DFT results

When substitutional Ag on the Fe site (Ag_{Fe}) in CuAl2-type diiron boride (1 out of 16) is calculated with DFT (PBEsol), the electronic DOS in a window of about ±0.4 eV centered on the Fermi energy is 0.827 states/eV per atom, the spin polarization P close to the Fermi level is -14.51 %, the net spin magnetic moment per cell is 25.64 μB and the largest on-site spin moment is 1.915 μB. When substitutional Sb on the Bi site (Sb_{Bi}) (site 3 of 3) in Bi3InS6 [Cm] (1 out of 9) is calculated with HSE06 hybrid DFT, the calculated width of the largest electronic gap close to E_F is 1.409 eV and the calculated ε(lowest unoccupied) − ε(highest occupied) is 1.409 eV. We ran DFT (PBEsol) on the (100) surface of VO2 [P-1] (4.6 Å film) and found that its IP is 4.78 eV. We ran r2SCAN meta-GGA on Be2Zr(10-11) [P6/mmm] (9.2 Å thin film) (remark: doubtful: the cells may differ in a second way, such as a distortion that only some of them made, so their differences needn't come from the stated change) and found that its workfunction is 3.57 eV. When substitutional Mg on the Zn site (Mg_{Zn}) (site 2 of 2) in Cu13Zn3 [P-6m2] (1 out of 9) is calculated with HSE06 hybrid DFT, the electronic DOS in a window of about ±0.4 eV centered on the Fermi energy is 0.221 states/eV per atom. When Sr2AsI(11-20) [R-3m] (13.7 Å thin film) is calculated with DFT (PBEsol), the IP is 3.53 eV. When Pd3Se [I-4] is calculated with PET-OMAD-S (machine-learned potential), the elastic modulus C44 is 9.24 GPa, the Poisson's ratio ν_H in the Hill approximation is 0.460, the longitudinal sound velocity v_l (polycrystalline) is 3.963 km/s, the aggregate shear-wave velocity V_S is 1.082 km/s and the elastic-constant Debye temperature T_D is 147.6 K. When a neutral Rh-on-Mg antisite defect (Rh_{Mg}) in SrMgRh2Ge2 [P4mm] (cell size N_atoms = 24) is calculated with HSE03, the electronic DOS in a window of about ±0.4 eV centered on the Fermi energy is 0.299 states/eV per atom. When thallium hexafluoroarsenate(11-20) [R-3] (11.3 Å thin film) is calculated with mTASK, the IP is 9.72 eV. We ran DFT (PBEsol) on Sc5Rh2Au [Fmmm] and found that its electronic DOS in a window of about ±0.4 eV centered on the Fermi energy is 0.942 states/eV per atom. When F substituting for O (site 2 of 5) in SiO2 [Cmc21] (1 in 16) is calculated with SevenNet-l3i5 (machine-learned potential), the substitution energy E_sub is 2.42 eV. We ran r2SCAN meta-GGA on a (10-10) thin film of Ti2Ge (thickness ≈ 12 Å, W substituted for the outermost Ti) and found that its workfunction is 4.56 eV. We ran optPBE-vdW on a 2D sheet of ThOPo [P4/nmm] (2-layer) and found that its IP is 5.18 eV. We ran r2SCAN+SOC on Au4In3Sb [Pmm2] (remark: doubtful: it includes the strain energy of another functional's geometry) and found that its formation energy is -0.19 eV atom⁻¹. When substitutional Ti on the W site (Ti_{W}) in BaW4O12 [Im-3m] (1 out of 8) is calculated with OFR2, the electronic DOS in a window of about ±0.4 eV centered on the Fermi energy is 0.120 states/eV per atom. When substitutional Be on the Pt site (Be_{Pt}) in delafossite PtCoO2 (1 out of 7) is calculated with r2SCAN+rVV10, the substitution energy E_sub is -0.85 eV. We ran DFT (PBEsol) on Al substituting for Co in MgLa2CoC [P4/mmm] (1 in 6) and found that its substitution energy E_sub is 0.09 eV. We ran r2SCAN meta-GGA on Pb4CdS3Se2 [R3m] and found that its m_h* (harmonic average over directions) is 0.246 mₑ. We ran DFT (PBEsol) on a (001) thin film of Ca3InGa (approximately 8 Å in thickness, {110}-oriented in the parent tetragonal frame, barium in place of the outermost calcium) and found that its calculated E_g is 0.00 eV. When substitutional vanadium on the Nb site (site 2 of 2) in diniobium carbide [Pnma] (1 out of 16) is calculated with DFT (PBEsol), the substitution energy E_sub is 0.34 eV. We ran r2SCAN meta-GGA on substitutional Cd on the vanadium site (Cd_{V}) in zircon-type yttrium orthovanadate (1 out of 6) and found that its net spin magnetic moment per cell is 3 μB and its largest on-site spin moment is 0.589 μB. We ran DFT (PBEsol) on Ge2N2O [Cmc21] and found that its formation energy is -0.65 eV atom⁻¹. When substitutional Sb on the Pd site (Sb_{Pd}) (site 2 of 2) in Ba2CaPd3O6 [Fmmm] (1 out of 6) is calculated with TASK, the net spin magnetic moment per cell is 1 μB and the largest on-site spin moment is 0.673 μB. We ran MACE-MPA-0 (machine-learned potential) on La2Co [R-3m] and found that its mean atomic volume is 29.7 Å³ per atom.